crystal	space group	case	method	remark	result
gas-phase dissociative electron attachment e⁻ + MoCpCl(CO)3 → MoCp(CO)3⁻ + Cl	-	-	ωB97M-V//ωB97X-D3(BJ)	not checked against measurements	thermodynamic energy threshold E_thr at 0 K 0.86 eV
monoclinic (P21/c) ZrO₂ with Gd on 6.25% and Sc on 6.25% of cation sites and compensating vacancies on 3.12% of O sites	-	stress-free, Zr₂₈Gd₂Sc₂O₆₂ SQS supercell, one configuration	r²SCAN+rVV10	-	average transverse effective charge Z*T of Gd 4.02 e; average transverse effective charge Z*T of Zr 5.23 e; average transverse effective charge Z*T of Sc 3.91 e; average transverse effective charge Z*T of O -2.62 e
surface reaction Ti(C₂H₅)Cl₃_ads + H_ads → TiCl₃_ads + C₂H₆_ads on Al-terminated Al₃Ti(110)	-	-	RPBE//rev-vdW-DF2	this method puts whole depositions too far uphill	reaction energy with each species adsorbed separately -0.76 eV
CH₂SiH₃ → SiH₂CH₂ + H (gas phase)	-	parent molecule: silylmethyl radical	CCSD(T)//ωB97X-D3(BJ)	not checked against measurements	0 K bond dissociation energy 2.34 eV
MoO(OH)Br₂(ads) on Si-terminated MoSi₂(112), tetragonal phase	-	-	rev-vdW-DF2	this method missed its lab check; the surface itself rearranges	ΔEf [Mo(s), HBr(g), H₂O(g), H₂(g) reference] -4.02 eV
pristine TiN(100)	-	tricarbonyl(2,3-dimethylbutadiene)ruthenium adsorbed on a full inhibitor layer of butylphosphonic acid (bound by BuPO3H2 → PC4H10O3* + ½ H2; 5.6 per nm²), less one molecule per cell,, 1.78 nm² surface unit cell, gas-phase pressure of 10 Pa	transition-state theory on r²SCAN+rVV10	not checked against measurements; its electronic state is in doubt; with estimated vibrations	log₁₀ of the equilibrium fractional surface coverage of the undissociated molecule at 250 °C, reactions excluded -9.7
TaI* + NH₂* formation from Ta(NH₂)I* on the (10-11) plane of ε-TaN with a terminating N layer	-	-	harmonic transition-state theory on r²SCAN+rVV10//rev-vdW-DF2	the same calculation in rev-vdW-DF2 missed its lab check on barriers	log10 of the forward rate constant in s⁻¹ at 200 °C 5.5; log10 of the forward rate constant in s⁻¹ at 300 °C 6.8; log10 of the forward rate constant in s⁻¹ at 400 °C 7.7; lg(k_rev/s⁻¹) at 300 °C, site-normalised, unit coverages 6.5
a-In₂O₃	-	O atom (bonded to 4 In; 2.96 Å from the defect) at an O vacancy (charge 0; the missing O was bonded to 3 In; nearest metals In at 1.7 Å, In at 2.1 Å, In at 2.3 Å, In at 3.3 Å and In at 4.0 Å)	LAK on r²SCAN geometries	such values missed their lab check; a learned potential made the glass; the structure isn't a minimum in HSE06; it may ionize in a larger cell	C_Q (e²qQ/h) of ¹⁷O 0.87 MHz
(001) SnF₄ surface	-	reaction Sn(CH3)* + F* + CH4(g) → Sn(CH3)2* + HF(g) at a top Sn atom (originally bonded to 6 F), 1.65 nm² supercell	HSE06-D3(BJ)//r²SCAN+rVV10	not checked against measurements; a state may be metastable	reaction energy ΔE for taking up the ligand 1.79 eV
a-In–Ga–Zn–O with cation ratio In:Ga:Zn = 1:3:2	-	Zn atom (bonded to 5 O; 3.49 Å from the defect) at an O vacancy (charge +2; the missing O was bonded to 2 Ga and 1 Zn; nearest metals Ga at 2.3 Å, Zn at 2.7 Å, Ga at 3.2 Å, Ga at 3.4 Å and Zn at 3.5 Å)	r2SCAN	such values missed their lab check; a learned potential made the glass	electric quadrupole interaction constant C_Q(⁶⁷Zn) 8.9 MHz; quadrupole asymmetry parameter η 0.43
the reaction RuO(dmbd)* → Ru(dmbd)* + O* on Ru(10-15)	-	dmbd: 2,3-dimethylbutadiene	rev-vdW-DF2	the barrier may be too low, as DFT didn't follow the whole path	Ru-O bond length in the transition state (breaking bond) 2.44 Å; magnitude of the TS imaginary frequency with the slab atoms held fixed 136 cm-1; net Bader charge of the adsorbate at the transition state -0.89 e; zero-point energy correction to the forward activation energy 0.01 eV
interstitial O in amorphous InGaZnO4 (cooled at 3 K/ps)	-	at a site where it rests at charge 0 as a peroxide ion, with O bonded to Ga at 1.98 Å, In at 2.13 Å, and O bonded to Zn at 2.01 Å, In at 2.23 Å, Fermi level at the conduction band minimum, against ½O2	HISS	a learned potential made the glass; not checked against measurements, and a related check on crystals missed; one site in one model	ΔEf (charge 0) 1.19 eV; ΔEf (charge -2) -1.46 eV
SiH₃F(a) → SiH₃(a) + F(a) on the Si-terminated (110) face of Mo₅Si₃	-	-	harmonic transition-state theory on r²SCAN+rVV10//rev-vdW-DF2	the same calculation in rev-vdW-DF2 missed its lab check on barriers; it probably has a faster way to split	log10 of the forward rate constant in s⁻¹ at 200 °C -0.8; log10 of the forward rate constant in s⁻¹ at 300 °C 1.6; log10 of the forward rate constant in s⁻¹ at 400 °C 3.2; lg(k_rev/s⁻¹) at 300 °C, site-normalised, unit coverages 0.9; log10 of the reactive uptake coefficient per gas-surface collision at T = 300 °C -2.8
titanium aluminide	P4/mmm	superlattice intrinsic stacking fault (SISF) on (111), 1/6[11-2] shift, stretched by 3% perpendicular to the fault, work against the constant load included	r2SCAN	rough	expansion normal to the fault plane 0.00 Å
perovskite SrTiO3 with 1 Zr for Ti in 4 formula units	-	(001) film at +1% biaxial strain, space group P1	r²SCAN+rVV10	not checked against measurements; for one orientation of the dopants	proportion of the valence band edge derived from oxygen states 0.97; Ti weight at the conduction band minimum (CBM) 0.87; O weight at the conduction band minimum (CBM) 0.10
amorphous SiO₂ with a methylated surface, used as a model of SiOCH, having 2.8 Si-CH₃ and 1.4 OH per square nanometer	-	reaction O-H* + HfCl4 → O-HfCl3* + HCl, 1.45 nm² surface unit cell, gas-phase pressure of 10 Pa	transition-state theory on HSE06-D3(BJ)//r²SCAN+rVV10	r2SCAN+rVV10 missed its lab check on sticking probabilities; one patch of a glass that a learned potential made; the slab may have a lower form	Arrhenius activation energy of the reaction from the adsorbed state at 250 °C 0.56 eV; base-10 logarithm of the unimolecular rate constant from the adsorbed state in s⁻¹ at 250 °C 7.0; log10 of the backward rate constant (s⁻¹) at 250 °C 9.0; base-10 logarithm of the reactive sticking coefficient, 250 °C -0.5
wurtzite Zn₀.₆₇Mg₀.₃₃O doped with 16.7% Be on the cation sites	-	σ = 0, Zn₂₄Mg₁₆Be₈O₄₈ SQS (one configuration), homogeneous P reversal, wurtzite → h-BN-like → inverted wurtzite	r²SCAN+rVV10	-	average volume per cation in the transition-state structure 20.90 Å³; (c/a)_TS 1.344; calculated band gap (at the transition state) 2.4 eV
wurtzite Al0.67Sc0.33N with Ti on 18.8% of the cation sites and compensating vacancies on 6.25% of the cation sites	-	stress-free, one quasi-random Al20Sc16Ti9N48 cell	r²SCAN+rVV10	-	unit-cell volume per cation site 22.75 Å³; c/a lattice parameter ratio 1.301; mean wurtzite internal parameter u 0.4657
polar orthorhombic (Pca21) Hf₀.₅Zr₀.₅O₂ with Y on 6.25% of the cation sites and compensating vacancies on 1.56% of the O sites	-	(001) film, equibiaxial strain -2%, one SQS realization, cell contents Hf₁₅Zr₁₅Y₂O₆₃	r²SCAN+rVV10	-	mean qB(Y) 2.23 e; mean qB(Hf) 2.72 e; mean qB(Zr) 2.68 e; mean qB(O) -1.36 e
a-In–Ga–Zn–O with cation ratio In:Ga:Zn = 1:1:2	-	O atom (bonded to 2 In and 1 Ga; 1.81 Å from the defect) at interstitial H (charge +1; as a hydroxyl; nearest metals Zn at 2.3 Å, Zn at 2.6 Å, Zn at 2.6 Å, In at 2.7 Å and In at 2.8 Å)	LAK on r²SCAN geometries	such values missed their lab check; a learned potential made the glass	C_Q (e²qQ/h) of ¹⁷O 4.26 MHz
diffusion of the pair of substitutional S and a vacancy on Si sites along the (114)[1-10] symmetric tilt grain boundary in C11b WSi2	-	-	PBEsol	not checked against measurements	migration energy barrier in the [1-10] direction 1.78 eV; migration energy barrier in the [22-1] direction 3.34 eV; lowest activation energy for migration along the boundary minus that in the bulk 0.56 eV; migration barrier in the easiest direction minus the bulk's, plus the segregation energy -2.03 eV
electron-impact cracking of CH₂FCH=CH₂ gas to H⁺ + CHFCHCH₂ + 2e⁻	-	parent molecule: 3-fluoropropene	CCSD(T)//ωB97X-D3(BJ)	-	thermodynamic energy threshold E_thr at 0 K 17.19 eV
MoSCl₂ → MoSCl + Cl (gas phase)	-	-	PBE0-D3(BJ)//ωB97X-D3(BJ)	not checked against measurements	0 K bond dissociation energy 4.11 eV
the gas-phase dissociation Si(OH)(OtBu) → Si(OtBu) + OH	-	-	PBE0-D3(BJ)//ωB97X-D3(BJ)	not checked against measurements	0 K bond dissociation energy 5.11 eV